amorphous SiO2 with 4.1 OH per nm², MoCl5 adsorbed on a full inhibitor layer of dichlorodimethylsilane (bound by SiMe2Cl2 + H* → SiC2H6Cl* + HCl; 2.8 per nm²), 1.45 nm² cell, gas at 10 Pa; transition-state theory on optB88-vdW//r²SCAN+rVV10 (remark: not checked against measurements; one patch of a glass that a learned potential made; the slab has a lower form; with estimated vibrations); log10 θ_mol,eq (fractional, non-reactive) at 400 °C: -8.4